When the aqueous equilibrium [Pd(NH3)(H2O)3]²⁺ ⇌ [Pd(NH3)(OH)(H2O)2]⁺ + H⁺ is calculated with DLPNO-CCSD(T)/CBS//B3LYP-D4 plus ωB97M-V/SMD solvation with no outer waters and a literature proton hydration energy (remark: the same calculation in ωB97M-V/SMD missed its lab check; the method's mean absolute error on like measurements is 4.4 log units), the acid dissociation exponent at 25 °C is 0.0.

When [Co(H2PO4)(H2O)5]²⁺(aq) ⇌ [Co(HPO4)(H2O)5]⁺(aq) + H⁺(aq) (ligand, in any protonation state: phosphate) is calculated with PBE0-D3(BJ)/SMD//B3LYP-D4 with no outer waters and a literature proton hydration energy (remark: the same calculation in ωB97M-V/SMD missed its lab check; the method's mean absolute error on like measurements is 4.1 log units), the acid dissociation exponent at 25 °C is -1.3.

When H2O uptake by the [Ge(HPO4)(OH)3]⁻ anion in aqueous solution yielding the [Ge(HPO4)(OH)4]²⁻ dianion and H⁺ (ligand, in any protonation state: phosphate) is calculated with ωB97M-V/SMD//B3LYP-D4 with 12 explicit outer waters plus a DLPNO-CCSD(T) correction found without them (remark: the same calculation in ωB97M-V/SMD missed its lab check; the method's mean absolute error on like measurements is 1.9 log units), the acid dissociation exponent at 25 °C is 8.4.

When the aqueous equilibrium [Ag(NH2OH)(H2O)2]⁺ ⇌ [Ag(NH2OH)(OH)] + H2O + H⁺ (ligand, in any protonation state: hydroxylamine) is calculated with r²SCAN-D4/SMD//B3LYP-D4 with 12 explicit outer waters (remark: the same calculation in ωB97M-V/SMD missed its lab check; the method's mean absolute error on like measurements is 2.6 log units), the acid dissociation exponent at 25 °C is 5.5.

When the aqueous equilibrium [Mn(C2H3N3)(H2O)5]²⁺ ⇌ [Mn(C2H2N3)(H2O)5]⁺ + H⁺ (ligand, in any protonation state: 1,2,4-triazole) is calculated with PBE0-D3(BJ)/SMD//B3LYP-D4 with no outer waters and a literature proton hydration energy (remark: the same calculation in ωB97M-V/SMD missed its lab check; the method's mean absolute error on like measurements is 4.1 log units), the acid dissociation exponent at 25 °C is 7.6.

We ran ωB97M-V/SMD//B3LYP-D4 with 12 explicit outer waters on the acid dissociation [Pt(OH)5(H2O)]⁻ ⇌ [Pt(OH)6]²⁻ + H⁺ in aqueous solution (remark: this method missed its lab check; the method's mean absolute error on like measurements is 1.6 log units) and found that its acid dissociation exponent at 25 °C is 6.9 and its standard molar Gibbs energy of reaction at 25 °C is 39.2 kJ/mol.

We ran LC-ωPBE-D3(BJ)/SMD//B3LYP-D4 with no outer waters and a literature proton hydration energy on the aqueous equilibrium HNCS ⇌ NCS⁻ + H⁺ (ligand, in any protonation state: thiocyanate) (remark: the same calculation in ωB97M-V/SMD missed its lab check; the method's mean absolute error on like measurements is 3.8 log units) and found that its acid dissociation exponent at 25 °C is 1.9.

When the aqueous-phase conversion of [Ce(HO2)2(H2O)5]⁺ to [Ce(HO2)2(OH)(H2O)4] with release of H⁺ (ligand, in any protonation state: peroxide) is calculated with r²SCAN-D4/SMD//B3LYP-D4 with no outer waters and a literature proton hydration energy (remark: the same calculation in ωB97M-V/SMD missed its lab check; the method's mean absolute error on like measurements is 4.0 log units; Ce's f orbital was held fixed, which can move it by several kJ/mol), the acid dissociation exponent at 25 °C is 14.3.